* KEuMo₂O₈ (potassium europium double molybdate) [P1̄]: DFT-r2SCAN mean phonon frequency (K) 136 cm-1, mean phonon frequency (Eu) 124 cm-1, mean phonon frequency (Mo) 282 cm-1, mean phonon frequency (O) 431 cm-1
* gillardite (Cu₃Ni(OH)₆Cl₂): r²SCAN+U mean phonon frequency (Cu) 195 cm-1, mean phonon frequency (Ni) 221 cm-1, mean phonon frequency (O) 465 cm-1, mean phonon frequency (H) 1663 cm-1, mean phonon frequency (Cl) 150 cm-1
* Cs₂Na₂IrO₄ [C2/m]: DFT-r2SCAN mean phonon frequency (Cs) 72 cm-1, mean phonon frequency (Na) 196 cm-1, mean phonon frequency (Ir) 147 cm-1, mean phonon frequency (O) 365 cm-1
* GeSi₂Se₆ [C2/c]: r²SCAN+rVV10 mean phonon frequency (Ge) 195 cm-1, mean phonon frequency (Si) 358 cm-1, mean phonon frequency (Se) 140 cm-1
* Ca₂P₂Se₆ [R3̄]: r²SCAN+rVV10 mean phonon frequency (Ca) 175 cm-1, mean phonon frequency (P) 383 cm-1, mean phonon frequency (Se) 135 cm-1
* La3NiGaS7 [P63]: DFT-r2SCAN mean phonon frequency (La) 106 cm-1, mean phonon frequency (Ni) 141 cm-1, mean phonon frequency (Ga) 187 cm-1, mean phonon frequency (S) 228 cm-1
* CuAuAl₂Te₄ [I4̄]: r²SCAN+rVV10 mean phonon frequency (Cu) 122 cm-1, mean phonon frequency (Au) 56 cm-1, mean phonon frequency (Al) 279 cm-1, mean phonon frequency (Te) 117 cm-1
* MnP₂O₆ (manganese(II) metaphosphate) [C2/c]: r²SCAN+U mean phonon frequency (Mn) 193 cm-1, mean phonon frequency (P) 637 cm-1, mean phonon frequency (O) 530 cm-1
* AgGa₅Se₄S₄ [P4̄2m]: DFT-r2SCAN mean phonon frequency (Ag) 79 cm-1, mean phonon frequency (Ga) 176 cm-1, mean phonon frequency (Se) 153 cm-1, mean phonon frequency (S) 259 cm-1
* BaYMn₂O₅ [P4/nmm]: r²SCAN+U mean phonon frequency 285 cm-1, Debye temperature of the mean phonon frequency 546 K, widest phonon gap 0 cm-1, zero point energy 53.0 meV/atom, isochoric specific heat at 298 K 0.451 J/(g K)
* LiInO₂ (lithium indium oxide) [I4₁/amd]: DFT-r2SCAN mean phonon frequency (Li) 288 cm-1, mean phonon frequency (In) 181 cm-1, mean phonon frequency (O) 386 cm-1
* BaMg3Sn2 [C2/m]: DFT-r2SCAN mean phonon frequency 139 cm-1, Debye temperature of the mean phonon frequency 267 K, widest phonon gap 18 cm-1, zero point energy 25.9 meV/atom, isochoric specific heat at 298 K 0.319 J/(g K)
* Rb₂Zn(H₂P₂O₇)₂·2H₂O [P1̄]: DFT-r2SCAN mean phonon frequency (Rb) 71 cm-1, mean phonon frequency (Zn) 167 cm-1, mean phonon frequency (H) 1628 cm-1, mean phonon frequency (P) 633 cm-1, mean phonon frequency (O) 494 cm-1
* Ba₂CrN₃ [P1̄]: DFT-r2SCAN mean phonon frequency (Ba) 97 cm-1, mean phonon frequency (Cr) 380 cm-1, mean phonon frequency (N) 443 cm-1
* Mg₂InSbN₄ [Pmn2₁]: DFT-r2SCAN mean phonon frequency (Mg) 329 cm-1, mean phonon frequency (In) 158 cm-1, mean phonon frequency (Sb) 210 cm-1, mean phonon frequency (N) 525 cm-1
* TmNiBi [F4̄3m]: DFT-r2SCAN mean phonon frequency 124 cm-1, Debye temperature of the mean phonon frequency 238 K, widest phonon gap 9 cm-1, zero point energy 23.1 meV/atom, isochoric specific heat at 298 K 0.166 J/(g K)
* CeOsSi [P4/nmm]: DFT-r2SCAN mean phonon frequency (Ce) 103 cm-1, mean phonon frequency (Os) 135 cm-1, mean phonon frequency (Si) 325 cm-1
* Cr₂TiO₄ [I4₁/amd]: r²SCAN+U mean phonon frequency (Cr) 229 cm-1, mean phonon frequency (Ti) 361 cm-1, mean phonon frequency (O) 424 cm-1
* Sr₃CoTi₂O₉ [P3̄m1]: r²SCAN+U mean phonon frequency (Sr) 135 cm-1, mean phonon frequency (Co) 340 cm-1, mean phonon frequency (Ti) 298 cm-1, mean phonon frequency (O) 394 cm-1
* BaGaAsO [P6₃mc]: DFT-r2SCAN mean phonon frequency (Ba) 99 cm-1, mean phonon frequency (Ga) 178 cm-1, mean phonon frequency (As) 154 cm-1, mean phonon frequency (O) 372 cm-1
* Ba4FeTaO8 [Cmmm]: r²SCAN+U mean phonon frequency (Ba) 109 cm-1, mean phonon frequency (Fe) 229 cm-1, mean phonon frequency (Ta) 181 cm-1, mean phonon frequency (O) 361 cm-1
* Ca2BiTaO6 [Cmc21]: DFT-r2SCAN mean phonon frequency (Ca) 211 cm-1, mean phonon frequency (Bi) 112 cm-1, mean phonon frequency (Ta) 182 cm-1, mean phonon frequency (O) 405 cm-1
* La₂Fe₂S₅ [Cmc2₁]: DFT-r2SCAN mean phonon frequency (La) 109 cm-1, mean phonon frequency (Fe) 148 cm-1, mean phonon frequency (S) 222 cm-1
* LuY₇O₁₂ [I2₁2₁2₁]: DFT-r2SCAN mean phonon frequency (Lu) 139 cm-1, mean phonon frequency (Y) 200 cm-1, mean phonon frequency (O) 404 cm-1